Calculated properties

| Formula | Space group | System | Method | E_surf [J m-2] |
|---|---|---|---|---|
| Na4Nb2S11(10-1) surface | C2 | - | DFT (r2SCAN) | 0.1 |
| Sc4Zr9S24(021) surface | C2/m | - | r2SCAN+rVV10 | 0.6 |
| Ta3Ga2N(111) surface | P4_132 | - | DFT (r2SCAN) | 2.0 |
| NiGa2(110) surface | Fm-3m | spin-restricted | DFT (r2SCAN) | 1.3 |